Computed values

Formula & Space group & Method & Result \\
\hline
Mo5Ge3 & I4/mcm & r²SCAN & bulk modulus 231 GPa \\
Tm2S3 & Ia-3 & r²SCAN & energy of formation -2.41 eV per atom \\
monoclinic Sr$_{2}$NdMn$_{3}$O$_{9}$ & C2/c, #15 & r²SCAN & bulk modulus 184 GPa \\
tetragonal Rb$_{4}$OBr$_{2}$ & I4/mmm, #139 & r2SCAN+rVV10 & net moment 0.00 μB per atom \\